Formula, System, Method, Remark, "Change in apparent activation energy relative to the clean surface, both measured from the gas phase [eV]"
surface reaction MoF6_ads → MoF5_ads + F_ads on Mo(110) with 5.3 × 10¹⁴ cm⁻² of preadsorbed NH, simulation cell of 1.12 nm² in the surface plane, RPBE//rev-vdW-DF2, "the layer rearranges into a higher form than its reference, and a lower one may exist; DFT didn't follow the whole path; the saddle is mainly another motion than the bond's breaking; the clean surface's value is doubtful", -0.29